Simulation summary

| Formula | Case | Theory | Remark | Te 3d XPS chemical shift relative to the defect-free host [eV] |
|---|---|---|---|---|
| sphalerite-type cadmium telluride | indium on the cadmium site, charge +1, atom: Te with 1 In at 2.83 Å and 3 Cd at 2.89 Å, 2.8 Å from the defect | HSE06 ΔSCF on r2SCAN geometries | such values missed their lab check, which had only other elements | 0.56 |